compound  symmetry  system  method  remark  result
IrGeP  Pmn21  -  PBEsol  -  shear modulus (VRH average) 120.2 GPa; E_Hill 296.7 GPa; Poisson's ratio (Voigt–Reuss–Hill average) 0.235; speed of sound (longitudinal, polycrystalline) 5.763 km/s; polycrystalline transverse sound velocity 3.393 km/s; Debye temperature from elastic constants 447.2 K
stannite Cu2HgSiTe4  I-42m  molybdenum dopant on a silicon site, 1 out of 5  r²SCAN  -  total spin magnetic moment of the cell 2 μB; maximum atom-resolved spin moment 1.582 μB
Ba3MgTaNbO9  P3m1  -  evGW@r2SCAN  -  calculated maximum bandgap in the neighbourhood of the Fermi energy 5.252 eV; calculated energy separation between the highest filled and lowest empty states 5.252 eV
Ti3InN  Pm-3m  Si substituting for Ti, 1 in 24  optB88-vdW  -  maximum atom-resolved spin moment 0.002 μB
V12Al3Sn intermetallic  Pmmm  neutral aluminum vacancy (site 1 of 2), supercell size: 32 atoms  HSE06  -  density of electronic states g(E) within roughly 0.4 eV on either side of the Fermi level 0.853 states/eV per atom
La5AgPb3 intermetallic  P63/mcm  barium dopant on a lanthanum site (14-fold site), 1 out of 20  r²SCAN  -  cell length a 9.847 Å; lattice parameter c 7.074 Å; average distance from the dopant site to its 14 nearest neighbors 3.816 Å; change in cell volume per atom 1.133 %
Ca2CoIn8  P4/mmm  neutral In interstitial, 33-atom cell, from the pure elements  HSE06  doubtful: it includes the strain energy of another functional's geometry  energy of formation 1.84 eV
In6TeS2Se3  Cm  two-dimensional structure, 1 ML  rVV10  -  enthalpy of formation -0.41 eV per atom
Pd4Au3Sn intermetallic  I4/mmm  -  PBEsol  -  lowest q = 0 optical phonon frequency ν_opt (minus sign if imaginary) 85.95 cm⁻¹
Y4NbN5  I4  (110) surface, 10.6 Å film  LDA  -  density of electronic states g(E) within roughly 0.2 eV on either side of the Fermi level 0.295 states/eV per atom
Y6Rh5Ga intermetallic  Immm  (001) slab, 14.5 Å thick  vdW-DF-C09  doubtful: it includes the strain energy of another functional's geometry  surface energy γ 1.62 J m⁻²
wurtzite InN(10-10) surface  P63mc  9.2 Å thick  PBEsol  -  ionization energy 5.19 eV